First-principles data

aminated m-HfO<sub>2</sub>(001) with 3.8 bridging NH<sub>2</sub>/nm² and 3.8 bridging OH/nm², O atom (bonded to H and C; donating an H bond to N, donating an H bond to O) of intact adsorbed acetylacetone (enol), surface coverage 0.95 nm⁻² | r2SCAN ΔSCF on r2SCAN+rVV10 geometries (remark: not checked against measurements; the surface is metastable, as it has a lower form; at best metastable, as a reacted form is lower) | O 1s CLS relative to the O bonded to H and C in gas-phase acetylacetone (Hacac) -0.05 eV | initial-state part of the O 1s shift (relative to O bonded to H and C in gaseous Hacac) 1.05 eV | final-state (screening) part of the O 1s shift (relative to O bonded to H and C in gaseous Hacac) -1.10 eV
amorphous form of Ga<sub>2</sub>O<sub>3</sub>, Ga atom (bonded to 5 O; 3.41 Å from the defect) at an O vacancy (charge +2; the missing O was bonded to 3 Ga; nearest metals Ga at 1.6 Å, Ga at 2.1 Å, Ga at 2.2 Å, Ga at 3.1 Å and Ga at 3.3 Å) | LAK on r2SCAN geometries (remark: such values missed their lab check; a learned potential made the glass; includes a lasting rearrangement of the glass) | ⁷¹Ga quadrupole coupling constant (C_Q) 23.6 MHz
near-interfacial V_O defect with one H atom added, a-SiO<sub>2</sub> on a-InGaZnO<sub>4</sub>, model #2, 6.6 angstroms inside the InGaZnO<sub>4</sub> (amorphous) from interface 1 | hybrid DFT (HSE06) (remark: one site in one model; one charge is only metastable; the passivant doesn't stay bonded at the defect; the defect moves or rebonds away from this site; an unsure charge correction; its depth differs with its charge; this method missed its lab check) | (+3/+2) charge transition level above the VBM of amorphous InGaZnO<sub>4</sub> 5.15 eV
a regular Si-Si bond with added O near the interface of SiO2 on relaxed Si0.25Ge0.75(001), 0.7 Å into the Si0.25Ge0.75 from interface 2 | DFT (r2SCAN) (remark: one site in one model; not checked against measurements) | E<sub>pass</sub> (vs. O<sub>2</sub> molecules, E<sub>F</sub> at Si<sub>0.25</sub>Ge<sub>0.75</sub> midgap, exothermic if negative) -4.28 eV | passivation reaction energy (negative if exothermic) from H2O, releasing H2 (Fermi level at mid-gap of Si0.25Ge0.75) -1.80 eV
HfZrO4 (Pc), F on O's site next to N on O's site, polar orthorhombic phase, Hf and Zr in alternate (001) planes, charge -1, spin 1/2, on the O site with 1 Hf and 2 Zr at a mean 2.11 Å and the O site with 2 Hf and 2 Zr at a mean 2.19 Å, about C1 symmetry, nucleus: F with 2 Zr at 2.17 to 2.33 Å and 1 Hf at 2.25 Å, part of the defect, 2.17 Å from the atom with the most spin | hybrid DFT (HSE06) | site spin magnetisation (Voronoi-cell integration) 0.018 electrons | p-orbital spin population in the atom's PAW sphere 0.001 electrons
amorphous Ga-Zn oxide (Ga:Zn = 5:1), O atom (bonded to 3 Ga at 1.85 to 1.89 Å) (the 2nd highest in coupling of 3 such), defect-free, quenched sample 6 | LAK on r2SCAN geometries (remark: such values missed their lab check; a learned potential made the glass) | ¹⁷O C_Q 5.05 MHz
a-SiO<sub>2</sub> (4.1 OH/nm²), reaction (O)2Zr(C5H5)(NMe2)* + H2O → (O)2Zr(C5H5)(OH)* + HNMe2 (co-reactant's ligand exchange; following O-H* + ZrCp(NMe2)3 → O-Zr(C5H5)(NMe2)2* + HNMe2 and then O-H* + O-Zr(C5H5)(NMe2)2* → (O)2Zr(C5H5)(NMe2)* + HNMe2; the grafted Zr is bonded to two O of the surface), A<sub>cell</sub> = 1.45 nm² | r2SCAN+rVV10 (remark: one patch of a glass that a learned potential made; the reference surface relaxed to a lower form) | reaction-induced change in the cell's outward surface dipole, with any gaseous byproduct removed, relative to the surface before the step 0.04 e Å
neutral hydrolysis of the Si–O bond in the Ti silicate model cluster SiF<sub>3</sub>-OTi(OH)<sub>3</sub> in water, 3 additional explicit water molecules, pure water, associative pathway, not the lowest one found | PBE0-D3(BJ)/SMD//B3LYP-D4 (remark: this method missed its lab check; the metal has fewer neighbors than in many solids, so may react far more easily than its film; the metal may hold too few waters; forms with a further bridge, which can be much lower, were left out) | activation free energy at 25 °C (largest rise from the reactants or any earlier minimum) 57.9 kJ mol⁻¹
a-In-Zn-O (cation ratio In:Zn = 2:1), 24 Zn atoms, no defects, quench #4 | DFT (r2SCAN) (remark: not checked against measurements; a learned potential made the glass) | initial-state ΔBE(Zn 1s), avg. of the 16 atoms bonded to 4 O vs. avg. of all Zn -0.02 eV | initial-state ΔBE(Zn 1s), avg. of the 8 atoms bonded to 5 O vs. avg. of all Zn 0.04 eV
diamond cubic Si (Fd-3m), substitutional gold adjacent to interstitial chromium, charge 0, spin 3/2, about C3v symmetry, nucleus: Si with 4 Si at 2.32 to 2.35 Å, 4.83 Å from the atom with the most spin, mean of 3 alike | r2SCAN on HSE06 geometries (remark: may be spin-contaminated; sensitive to the k-mesh) | site spin magnetisation (Voronoi-cell integration) 0.008 electrons
(0001)-oriented hexagonal La<sub>2</sub>O<sub>3</sub> with a hydroxylated surface carrying 10.0 OH sites per nm², surface O atom (bonded to H and 3 La, and to Al of the adsorbate; 0.1 Å above the adsorbate-free surface's top heavy atom) beside the adsorbed product of the step O-H* + O-AlMeCl* → (O)2AlCl* + CH4 (earlier: AlMe2Cl monomer binds at O-H and loses Me as CH4), surface coverage 0.83 nm⁻² | r2SCAN ΔSCF on r2SCAN+rVV10 geometries (remark: its lab check passed, but had no case like this; one of several forms of this termination; the surface is metastable, as it has a lower form; the product may have lower forms; a little less sure, as it converged slowly) | O 1s core-level binding energy (CLBE, from the surface's pre-adsorption vacuum level, aligned to one measured peak) 535.51 eV
Cs adatom defect in free-standing monolayer WSe<sub>2</sub> (2H phase) | rev-vdW-DF2 (remark: depends on the cell's size; not checked against measurements) | binding energy of the free neutral atom to the sheet (positive if bound) 1.29 eV
initially bare bixbyite Y<sub>2</sub>O<sub>3</sub>(111) surface after replacement of 6.2 O/nm² with Br (2 Br per O replaced), reaction O(surface) + 2 HBr(g) → 2 Br(surface) + H2O(g), 1.94 nm² slab cell | HSE06//r2SCAN+rVV10 (remark: not checked against measurements; a rebuilt layer, which a real surface needn't reach) | mean energy change of the reaction on going from zero to this coverage -1.78 eV | average reaction energy from 4.6 per nm² to this coverage -0.38 eV
reaction 5 TiCl4(g) + 3 SiCl4(g) + 16 H2(g) → Ti5Si3(s) + 32 HCl(g) | CCSD(T) with measured sublimation enthalpies and rev-vdW-DF2's formation energy of the solid | ΔH<sub>rxn</sub>(298 K) 23.40 eV
an O vacancy with added 2 H near the interface of amorphous Hf0.5Zr0.5O2 on amorphous SiO2, 1.2 Å into the amorphous Hf0.5Zr0.5O2 from interface 1 | DFT (r2SCAN) (remark: one site in one model; a nearby site is lower; a lower state of another sort isn't counted; a lower structure may be missing; not checked against measurements) | BE (positive if bound) vs. 2 separate interstitial H 4.5 Å into a-Hf<sub>0.5</sub>Zr<sub>0.5</sub>O<sub>2</sub>, E<sub>F</sub> at the a-Hf<sub>0.5</sub>Zr<sub>0.5</sub>O<sub>2</sub> gap centre -0.93 eV
Ni<sub>3</sub>Al (Pm-3m), random substitution of nickel by aluminum, defect concentration 8% on the Ni sublattice, 5.8 per 100 sites overall, FM starting configuration | DFT-PBEsol | crystal density 7.33 g/cm^3 | volume dilatation referred to a perfect lattice of as many sites (uncertain by no less than 0.5 percentage points) 2.2 %
bare α-Al2O3(0001), Ta atom (bonded to 4 N, and to O of the surface) of intact adsorbed Ta(NtBu)(NEt2)3, coverage 0.73 per nm² | r2SCAN ΔSCF on r2SCAN+rVV10 geometries (remark: its lab check passed, but had no case like this; partly dissociated, with a bond stretched by over 18%; its calibration, in a metal, may not carry over; less sure for a transition metal in a compound) | Ta 4f7/2 core-level binding energy (CLBE, from the surface's pre-adsorption vacuum level, aligned to one measured peak) 30.04 eV
Cu(111) loaded with 9.1 Cl per nm², starting from the bare surface, one impact of a neutral 15 eV Ar atom, incident along the normal, aimed at a point 0.1 Å from the highest atom, which is Cl, on a line that passes 0.11 Å from Cl 1.6 Å above the top and 1.10 Å from Cu 0.4 Å below the top, slab at 0 K | r2SCAN molecular dynamics (remark: one trajectory, not a mean) | maximum depth d<sub>max</sub> of Ar below the topmost host atom (negative above it) -2.86 Å | minimum projectile–Cl separation during the impact 1.76 Å | max. recoil KE of any Cu slab atom 6.19 eV | max. recoil KE of any Cl slab atom 6.31 eV
solid Ti(C8H14NO2)2(NEt2)2 (C8H14NO2 has SMILES COCCN=C(C)C=C(C)[O-]), hypothetical molecular crystal isostructural with its zirconium counterpart, space group P21/c, 4 formula units per primitive cell | r2SCAN+rVV10//rev-vdW-DF2 (remark: the same calculation in rev-vdW-DF2 missed its lab check on differences between like compounds) | electronic sublimation energy (no vibrational corrections) 160.7 kJ mol⁻¹ | latent heat of sublimation at 298 K, estimated by subtracting 2RT from the static energy 155.8 kJ mol⁻¹
cyclo[CH(O)CHCHCH<sub>2</sub>CHCH]* + O* → cyclo[CH(O)CHCHCHCHCH]* + OH* on Ir(100) | rev-vdW-DF2 (remark: not checked against measurements) | energy of reaction with all species adsorbed separately -0.36 eV
w-AlN, oxygen-for-nitrogen substitution adjacent to a zirconium-for-aluminum substitution, charge -2, atom: Zr with 1 O at 2.10 Å and 4 N at 2.14 to 2.94 Å, part of the defect | PBEsol ΔSCF on r2SCAN geometries (remark: such values missed their lab check, which had only other elements) | Zr 3d core-level binding energy shift relative to substitutional Zr on the Al site in charge state +1 -3.10 eV
HfO<sub>2</sub>/SiO<sub>2</sub>/Si(001) stack with La doping in the dielectric, Si atom (bonded to 1 O at 1.64 Å, 1 Cl at 2.04 Å and 2 Si at 2.36 to 2.37 Å; bonded to the added Cl; 0.5 Å into the Si from the Si/SiO2 interface at the channel's lower face) at a Si dangling bond (backed by two Si and one O) with added Cl (charge 0; 0.4 Å into the amorphous SiO2 from the Si/SiO2 interface at the channel's lower face) in a stack | r2SCAN ΔSCF on HSE06 geometries (remark: atoms' shifts narrowly missed their lab check; one small model of the interface; the frozen core made Si's shifts 12% too large in test molecules) | Si 2p chemical shift relative to the same atom in the absence of the defect 0.63 eV
monoclinic ZrO<sub>2</sub>, manganese-for-zirconium substitution, charge -2, spin 5/2, about C1 symmetry, nucleus: Zr with 7 O at 1.97 to 2.33 Å, 3.85 Å from the atom with the most spin | DD-PBE0 on HSE06 geometries | site spin magnetisation (Voronoi-cell integration) 0.011 electrons
gaseous MgCpH, name: (cyclopentadienyl)hydridomagnesium | G0W0@ωB97X-D3(BJ)//ωB97X-D3(BJ) | binding energy of occupied level 1 counted down from the HOMO, degenerate levels counted once 9.1 eV
HF<sub>2</sub>⁻-induced Si–O bond scission in Si(CH<sub>3</sub>)F<sub>2</sub>–OSiH<sub>3</sub> (low-k OSG cluster model) in aqueous solution, 3 added explicit waters, c(etchant) = 1 mol/L, associative path instead of the lowest path located | ωB97M-V/C-PCM//B3LYP-D4 (remark: this method missed its lab check; the vibrations don't confirm a saddle) | activation free energy at 25 °C (largest rise from the reactants or any earlier minimum) 58.5 kJ mol⁻¹
amorphous In-Ga-Zn oxide (In:Ga:Zn = 2:1:3), Zn atom (bonded to 4 O; 3.63 Å from the defect) at interstitial H (charge -1; as H on metal; nearest metals Zn at 1.7 Å, Zn at 1.7 Å, Zn at 2.5 Å, Zn at 2.7 Å and In at 3.0 Å) | DFT (r2SCAN) (remark: such values missed their lab check; a learned potential made the glass; usually not the lowest form at this charge; includes a lasting rearrangement of the glass) | ⁶⁷Zn quadrupolar coupling constant C_Q -12.4 MHz | EFG asymmetry parameter η 0.62
MgZnSe2 (P-4m2), Sn on Mg's site, an ordered alloy, with the pure elements as reservoirs | rev-vdW-DF2 with HSE06 band edges (remark: not checked against measurements) | midgap formation energy 2.75 eV | most stable charge state with the Fermi level at midgap 1 e
single-layer AlGaS<sub>2</sub>Se with the α-In<sub>2</sub>Se<sub>3</sub> structure, layer sequence S–Al–Se–Ga–S from the bottom, relative to the polar form with its fourfold metal at the bottom, polarity-reversed form, own relaxed lattice | DFT (r2SCAN) (remark: not checked against measurements) | energy difference ΔE with respect to the polar phase -349.57 meV per 5-atom cell
clean GaAs (110), reaction GaCl3(g) → GaCl2* + Cl* (dissociative adsorption; GaCl2 goes to the As atom and Cl to the Ga atom) at two bonded surface atoms (bare Ga and bare As), in-plane supercell area 1.35 nm² | RPBE//r2SCAN+rVV10 (remark: r2SCAN+rVV10 missed its lab check on barriers) | activation barrier from the adsorbed state 0.60 eV | apparent barrier referenced to separated reactants -0.37 eV | reverse activation energy 0.03 eV
β-Si<sub>3</sub>N<sub>4</sub>(0001) with NH<sub>2</sub> and NH coverages of 6.0 and 6.0 nm⁻², band of the scissor of NH2 bonded to Si (the higher in wavenumber of 2 such; one mode per cell) at the reacting site after the step N-H* + N-Hf(NH2)3* → (N)2Hf(NH2)2* + NH3 (earlier: HfCl4 binds at N-H and loses Cl as HCl, then NH3 replaces the grafted group's Cl with NH2, releasing HCl (three times)), 1.5 nm² per periodic cell | rev-vdW-DF2 (remark: not checked against measurements; the product may have lower forms) | IR intensity per cell from the dynamic dipole normal to the surface 5.8 km/mol
surface reaction AlI<sub>3</sub>_ad → AlI<sub>2</sub>_ad + I_ad on Al-terminated Al<sub>3</sub>Ti(110) in the presence of 17.9 coadsorbed Ti per nm², slab cell with a surface area of 1.4 nm² | rev-vdW-DF2 (remark: this method missed its lab check on clean surfaces' barriers; the surface itself rearranges; the program warned about an electronic state; the saddle is mainly another motion than the bond's breaking; the clean surface's value is doubtful; further bonds break past the saddle; it binds differently on the clean surface) | transition-state destabilisation relative to the clean surface, both energies referenced to the gas (positive = less stable) -1.85 eV
V_O + 2H defect close to the Al<sub>2</sub>O<sub>3</sub>/GaN(0001) interface, 1.1 Å deep in a-Al<sub>2</sub>O<sub>3</sub> on Ga-face GaN (0001), interface 1 | hybrid DFT (HSE06) (remark: one site in one model; includes a wider rearrangement of the stack; a lower structure may be missing; the passivant doesn't stay bonded at the defect; not checked against measurements) | binding energy (positive if bound) relative to 2 separate atoms of interstitial H 5.1 Å into the amorphous Al2O3 (Fermi level at the VBM of GaN) -3.40 eV